formula; space group; theory; reflectance (450 nm) [%]; reflectance (550 nm) [%]; reflectance (633 nm) [%]; reflectance (650 nm) [%]
Sr2RhPdH6; I4/mmm; r2SCAN; 20; 64; 70; 70
Ga2Mg3Sr; Immm, no. 71; r2SCAN; 65; 61; 60; 60
PdNi2; I4/mmm, no. 139; r2SCAN; 62; 68; 75; 76
NbTa2Ti2B6; Cmmm, no. 65; r2SCAN; 45; 49; 52; 53
Nb2HfTe2; I4/mmm, no. 139; r²SCAN+rVV10; 47; 45; 41; 41
Sc6CO3N2; C2/m, no. 12; r2SCAN; 19; 4; 28; 40
Mg8PdIn2; I4/mmm; r2SCAN; 80; 78; 78; 78
Pt4Ca3As4; Pmmm, no. 47; r2SCAN; 37; 39; 44; 45
TiMn4Al3; P4/mmm; r2SCAN; 46; 50; 52; 52
Ga2RhSr; Pnma, no. 62; r2SCAN; 45; 49; 56; 57
CuTiSi2; I4/mmm, no. 139; r2SCAN; 51; 54; 57; 57
Ga4Pd3RhY2; P-4m2, no. 115; r2SCAN; 51; 54; 65; 66
Ag4La; I4/mmm, no. 139; r2SCAN; 44; 65; 71; 72
Ga3Cu4NiCa2; P-4m2, no. 115; r2SCAN; 65; 71; 73; 73
Pt2Y4O; P21/m, no. 11; r2SCAN; 33; 46; 54; 55
Pd3SrSi2; Imma, no. 74; r2SCAN; 43; 46; 39; 38
osmium digermanide; C2/m, no. 12; r2SCAN; 49; 47; 44; 44
Ta6C5; C2/m; r2SCAN; 54; 59; 61; 61
Sn3Pd12Ta; P4/mmm, no. 123; r2SCAN; 59; 65; 65; 65
PdPtAgSn; F-43m; r2SCAN; 30; 50; 59; 61
IrRu4Y2B4; Fmmm, no. 69; r2SCAN; 44; 42; 45; 46
ZnIrSc3; Cmcm, no. 63; r2SCAN; 35; 42; 54; 55
Ga4AgPdY2; Amm2, no. 38; r2SCAN; 50; 54; 54; 55
Pt2VTa; P4/mmm, no. 123; r2SCAN; 54; 58; 59; 60